Calculated properties

DFT (PBEsol) gives tetragonal ordered MgSe0.5Te0.5 (I-42d) (under biaxial strain of -1.2% in the (001) plane) (remark: without LO-TO splitting) a highest optical phonon frequency at Γ of 306 cm⁻¹.
HSE06 hybrid DFT gives trigonal F6HgInMo (P312) (remark: without LO-TO splitting) a highest optical phonon frequency at Γ of 667 cm⁻¹.
HSE06 hybrid DFT predicts that cubic Mg2NiZn (Fm-3m) (remark: without LO-TO splitting) has a highest optical phonon frequency at Γ of 279 cm⁻¹.
DFT (PBEsol) gives rhombohedral Mo3W4 (R-3m) (remark: without LO-TO splitting) a highest optical phonon frequency at Γ of 241 cm⁻¹.